gaseous GaH(OEt), name: ethoxohydridogallium
functional: ωB97M-V//ωB97X-D3(BJ)
Ga 4p AO contribution to the ionized MO (vertical ionization): 34 %
Ga 4s AO contribution to the ionized MO (vertical ionization): 28 %
H 1s AO contribution to the ionized MO (vertical ionization): 16 %
O 2p AO contribution to the ionized MO (vertical ionization): 14 %
hole-orbital weight outside the occupied free-atom shells (vertical ionization): 7 %
hole-orbital RMS radius (vertical ionisation): 1.8 Å

gaseous GaH2(OH2), name: aquadihydridogallium
functional: ωB97M-V//ωB97X-D3(BJ)
Ga 4p AO contribution to the ionized MO (vertical ionization): 55 %
Ga 4s AO contribution to the ionized MO (vertical ionization): 20 %
H 1s AO contribution to the ionized MO (vertical ionization): 17 %
hole-orbital weight outside the occupied free-atom shells (vertical ionization): 7 %
hole-orbital RMS radius (vertical ionisation): 1.7 Å

gaseous GaHCl, name: chlorohydridogallium
functional: ωB97M-V//ωB97X-D3(BJ)
Ga 4p AO contribution to the ionized MO (vertical ionization): 32 %
Ga 4s AO contribution to the ionized MO (vertical ionization): 29 %
H 1s AO contribution to the ionized MO (vertical ionization): 16 %
Cl 3p AO contribution to the ionized MO (vertical ionization): 15 %
hole-orbital weight outside the occupied free-atom shells (vertical ionization): 7 %
hole-orbital RMS radius (vertical ionisation): 1.8 Å

gaseous Ga(CF3)2, name: bis(trifluoromethyl)gallium
functional: ωB97M-V//ωB97X-D3(BJ)
Ga 4p AO contribution to the ionized MO (vertical ionization): 36 %
Ga 4s AO contribution to the ionized MO (vertical ionization): 26 %
F 2p AO contribution to the ionized MO (vertical ionization): 11 %
C 2p AO contribution to the ionized MO (vertical ionization): 10 %
C 2s AO contribution to the ionized MO (vertical ionization): 7 %
hole-orbital weight outside the occupied free-atom shells (vertical ionization): 9 %

gaseous GaMe(NiPr2), name: (diisopropylamido)(methyl)gallium
functional: ωB97M-V//ωB97X-D3(BJ)
Ga 4p AO contribution to the ionized MO (vertical ionization): 41 %
Ga 4s AO contribution to the ionized MO (vertical ionization): 27 %
C 2p AO contribution to the ionized MO (vertical ionization): 14 %
N 2p AO contribution to the ionized MO (vertical ionization): 4 %
hole-orbital weight outside the occupied free-atom shells (vertical ionization): 6 %
hole-orbital RMS radius (vertical ionisation): 1.8 Å

gaseous Ga(NH3), name: amminegallium
functional: ωB97M-V//ωB97X-D3(BJ)
Ga 4p AO contribution to the ionized MO (vertical ionization): 94 %
hole-orbital weight outside the occupied free-atom shells (vertical ionization): 6 %
hole-orbital RMS radius (vertical ionisation): 2.1 Å

gaseous GaH(NH2), name: amidohydridogallium
functional: ωB97M-V//ωB97X-D3(BJ)
Ga 4p AO contribution to the ionized MO (vertical ionization): 42 %
Ga 4s AO contribution to the ionized MO (vertical ionization): 28 %
H 1s AO contribution to the ionized MO (vertical ionization): 16 %
N 2p AO contribution to the ionized MO (vertical ionization): 4 %
hole-orbital weight outside the occupied free-atom shells (vertical ionization): 7 %
hole-orbital RMS radius (vertical ionisation): 1.7 Å